Pb2SeS (P4/nmm), 4 + 4 superlattice | PBE | volume per atom 28.6 Å³ per atom
trigonal HfZrS₂TeSe (P3m1), (4,4) superlattice | PBE+D3(BJ) | volume per atom 24.0 Å³ per atom
orthorhombic NbW₂ (Fmmm) | PBEsol | formation enthalpy -0.06 eV/atom
tetragonal Li₄Ag₂BiSb (P4̄m2), (2,2) superlattice | PET-OMAD-S (machine-learned potential) | formation enthalpy -0.42 eV/atom
trigonal H₂CaCdO₂Cl₂ (P3m1), (2,2) superlattice | PBE | formation enthalpy -1.62 eV/atom
cubic SiGeO₄ (F4̄3m), (1,1) superlattice | PET-OMat-S (machine-learned potential) | volume per atom 19.2 Å³ per atom
ZrWC (P3m1) | WC | average DOS within approximately ±0.4 eV of the Fermi level 0.572 states/eV per atom
indium monosulfide (InS), 2D sheet | r2SCAN+rVV10 | IP 6.71 eV
orthorhombic arsenic sulfoiodide (AsSI) (Pnma) | vdW-DF-cx | volume per atom 25.8 Å³ per atom
Zr2CN (P-3m1), 3 + 3 superlattice | PBEsol | computed VBM–CBM gap 0.00 eV
tetragonal HfZrSiGeO₈ (I4̄), (1,1) superlattice | SevenNet-l3i5 (machine-learned potential) | volume per atom 10.4 Å³ per atom
trigonal CuAgGa₂O₄ (P3m1), (1,1) superlattice | LDA | formation enthalpy -1.26 eV/atom
monoclinic NaLiMgGeO₄ (C2/m), (2,2) superlattice | revPBE+D3(BJ) | m_e* 0.39 m_0
orthorhombic ZrSnSe₂S₂ (Cmmm), (3,3) superlattice | PET-OMat-S (machine-learned potential) | volume per atom 25.7 Å³ per atom
CrFeC2 (P-6m2) | LDA | computed VBM–CBM gap 0.00 eV
orthorhombic Pb₂Si₂CGe₃ (Pmm2) | r2SCAN | volume per atom 23.0 Å³ per atom
cubic Ni₆FePt (Fm3̄m), (1,1) superlattice | PET-OMat-S (machine-learned potential) | volume per atom 11.6 Å³ per atom
A-type yttrium(III) oxide (P3̄m1) | r2SCAN | hole conductivity effective mass (directional harmonic mean) 0.929 m_0
gallium(II) sulfide (GaS), 2D sheet, parallel-stacked bilayer, S on top of Ga | PET-MAD-S 1.6+D3(BJ) (machine-learned potential) | binding energy per unit area between the two layers 0.299 J m-2
Pb3CdSe2S2 (R3m), 2 + 2 superlattice | LDA (VWN) | computed VBM–CBM gap 0.38 eV
tetragonal WGeSi (I4mm) | PBEsol | average DOS within approximately ±0.4 eV of the Fermi level 0.186 states/eV per atom
MgCdZn2O4 (P4/mmm), 1 + 1 superlattice | SevenNet-l3i5 (machine-learned potential) | formation enthalpy -1.51 eV/atom
TaNbSb4 (P2/m), 1 + 1 superlattice | PET-OMAD-S (machine-learned potential) | volume per atom 22.2 Å³ per atom
Sn2SSe (Pmn21) | LDA | formation enthalpy -0.44 eV/atom